{"compound": "In2ZnBa5(010) slab", "space_group": "Pbam, No. 55", "system": "21.2 Å thick", "method": "r²SCAN+SOC", "remark": "doubtful: it includes the strain energy of another functional's geometry", "surface energy γ [J m-2]": 0.32}
{"compound": "Fe4ZnGa", "space_group": "C2/m", "system": "(100) surface, 14.0 Å film", "method": "MACE-MPA-0 (machine-learned potential)", "surface energy γ [J m-2]": 2.24}
{"compound": "Rh3Cu7", "space_group": "C2/m", "system": "(110) surface, 10.5 Å film", "method": "WC", "remark": "doubtful: it includes the strain energy of another functional's geometry", "surface energy γ [J m-2]": 2.40}
{"compound": "SnNb4Se8(001) slab", "space_group": "F-43m, No. 216", "system": "10.5 Å thick", "method": "PET-OMAD-S (machine-learned potential)", "surface energy γ [J m-2]": 0.33}
{"compound": "CdZn4Te5", "space_group": "Cm", "system": "(010) surface, 8.7 Å film", "method": "SCAN+rVV10", "remark": "doubtful: it includes the strain energy of another functional's geometry", "surface energy γ [J m-2]": 0.38}
{"compound": "MgNi2Si2", "space_group": "I4/mmm", "system": "(100) surface, 7.6 Å film", "method": "DFT (r2SCAN)", "surface energy γ [J m-2]": 1.47}
{"compound": "TaCs2I6(111) slab", "space_group": "Fm-3m, No. 225", "system": "19.7 Å thick", "method": "DFT-LDA", "remark": "doubtful: it includes the strain energy of another functional's geometry", "surface energy γ [J m-2]": 0.10}
{"compound": "Sn5Te6", "space_group": "C2/m", "system": "(110) surface, 18.6 Å film", "method": "DFT-LDA", "remark": "doubtful: it includes the strain energy of another functional's geometry", "surface energy γ [J m-2]": 0.32}
{"compound": "YLaPS(11-20) slab", "space_group": "R3m, No. 160", "system": "10.1 Å thick", "method": "DFT-LDA", "remark": "doubtful: it includes the strain energy of another functional's geometry", "surface energy γ [J m-2]": 1.39}
{"compound": "ZnCd2Mg2S5(100) slab", "space_group": "Imm2, No. 44", "system": "6.0 Å thick", "method": "DFT (r2SCAN)", "surface energy γ [J m-2]": 0.59}
{"compound": "RuTaTi4(010) slab", "space_group": "C2/m, No. 12", "system": "6.7 Å thick", "method": "MACE-MPA-0 (machine-learned potential)", "surface energy γ [J m-2]": 1.94}
{"compound": "MoTa3(100) slab", "space_group": "P21/m, No. 11", "system": "10.6 Å thick", "method": "mBEEF", "remark": "doubtful: it includes the strain energy of another functional's geometry", "surface energy γ [J m-2]": 2.88}
{"compound": "Hf3PTe3(010) slab", "space_group": "P21/m, No. 11", "system": "9.6 Å thick", "method": "r²SCAN+SOC", "remark": "doubtful: it includes the strain energy of another functional's geometry", "surface energy γ [J m-2]": 0.99}
{"compound": "Hg2La(11-20) slab", "space_group": "P6/mmm, No. 191", "system": "7.5 Å thick", "method": "DFT (r2SCAN)", "surface energy γ [J m-2]": 0.93}
{"compound": "AgMgSr(001) slab", "space_group": "Pnma, No. 62", "system": "8.8 Å thick", "method": "DFT (PBEsol)", "surface energy γ [J m-2]": 0.70}
{"compound": "Sc2YTe4(001) slab", "space_group": "C2/m, No. 12", "system": "6.4 Å thick", "method": "hybrid DFT (HSE06)", "remark": "doubtful: it includes the strain energy of another functional's geometry", "surface energy γ [J m-2]": 0.89}
{"compound": "BiSc5Te4(010) slab", "space_group": "Immm, No. 71", "system": "5.8 Å thick", "method": "DFT-LDA", "remark": "doubtful: it includes the strain energy of another functional's geometry", "surface energy γ [J m-2]": 0.50}
{"compound": "In2Au3Pd(100) slab", "space_group": "C2/m, No. 12", "system": "12.0 Å thick", "method": "DFT (PBEsol)", "surface energy γ [J m-2]": 1.12}
{"compound": "MgRhZn", "space_group": "I4/mmm", "system": "(001) surface, 20.4 Å film", "method": "PET-OMat-S (machine-learned potential)", "surface energy γ [J m-2]": 0.70}
{"compound": "Bi2Pb2RbCs(010) slab", "space_group": "Imm2, No. 44", "system": "14.0 Å thick", "method": "DFT (r2SCAN)", "surface energy γ [J m-2]": 0.19}
{"compound": "ZnCuOS(11-20) slab", "space_group": "P3m1, No. 156", "system": "10.0 Å thick", "method": "PBEsol+U", "remark": "doubtful: it includes the strain energy of another functional's geometry", "surface energy γ [J m-2]": 0.61}
{"compound": "LiAuC2", "space_group": "P-6m2", "system": "(11-20) surface, 13.1 Å film", "method": "DFT (r2SCAN)", "surface energy γ [J m-2]": 0.33}
{"compound": "Al2CuNi3Hf2(11-20) slab", "space_group": "P3m1, No. 156", "system": "4.1 Å thick", "method": "hybrid DFT (HSE06)", "remark": "doubtful: it includes the strain energy of another functional's geometry", "surface energy γ [J m-2]": 2.10}
{"compound": "ZnCaPH(11-20) slab", "space_group": "R-3m, No. 166", "system": "4.0 Å thick", "method": "DFT-LDA", "remark": "doubtful: it includes the strain energy of another functional's geometry", "surface energy γ [J m-2]": 0.91}